First-principles data

formula; case; method; result
TS2 for Si–O cleavage in SiF3-OSiH3 (SiO2 cluster model) by F⁻ in water; "6 further explicit waters, etchant at 1 mol/L, associative path; at this point: Si-O forms"; B3LYP-D4/C-PCM; "distance between the central Si and the leaving O 1.677 Å; abs(ν_imag) 69 cm⁻¹; length of the partially formed Si-O bond 3.014 Å; bond angle between the attacking and departing groups 78 degrees"
the second transition state in the aqueous cleavage of the Si-O bond of Si(OSiH3)(OH)2-OSiH3 (a cluster model of SiO2) by HF2⁻; "2 further explicit waters, etchant at 1 mol/L, associative path; at this point: H transfer"; B3LYP-D4/C-PCM; "distance between the central Si and the leaving O 1.857 Å; abs(ν_imag) 96 cm⁻¹"